Within DFT-PBE, the orthorhombic ScIn₂N₃ (100) surface (space group No. 36) (5.3 Å thick film) is found to have an electron affinity of 4.33 eV.
Within DFT-PBE, Hf2Ta3 (space group C2/m) (remark: doubtful: it includes the strain energy of another functional's geometry) is found to have a formation energy of 0.15 eV per atom.
A (010) thin film of HfZrO₄ (approximately 10 Å thick, indexed in the ordered unit cell, with Se on the outermost O sites) was studied in rev-vdW-DF2, where its electron affinity equals 4.76 eV.
Within DFT (LDA), a free-standing 2D crystal of monoclinic Mo₂S₂SeTe (space group No. 8) (1L nanosheet) (remark: doubtful) is found to have a mean electron effective mass of 0.99 electron masses.
Within DFT-PBE, Hf substituting for Ti in TiSiC2 (space group P63mc) (1 in 8) is found to have a theoretical widest gap near the Fermi level of 0.972 eV and a theoretical gap between filled and empty levels of 0.972 eV.
the Pt2Mo-type VNi₂ (010) surface (8.8 Å thick film) was studied in DFT-PBEsol, where its work function equals 4.63 eV.
Within AM05, L10 PtFe (space group P4/mmm) is found to have a theoretical band gap of 0.00 eV.
Within PET-MAD-S 1.6 (machine-learned potential), the (11-20) surface of InGaSb2 (space group P3m1) (8.9 Å film) is found to have a surface energy of 0.43 J/m².
Bi at the Se position (site 3 of 3) in trigonal TiMo₃Se₃Te₅ (space group No. 156) (site fraction 1/9) was studied in DFT-r2SCAN, where its density of states within about 0.4 eV of the Fermi level equals 0.290 states/eV per atom.
the hexagonal TaNbC₂ (11-20) surface (space group No. 187) (7.6 Å thick film) was studied in RPBE, where its work function equals 3.32 eV.
the monoclinic ZrTiGeSi₃ (100) surface (space group No. 5) (4.3 Å thick film) was studied in DFT (LDA), where its density of states within about 0.2 eV of the Fermi level equals 0.527 states/eV per atom.
Within DFT-PBEsol, the (100) surface of NaNO2 (space group Imm2) (5.3 Å film) is found to have an electron affinity of 3.12 eV.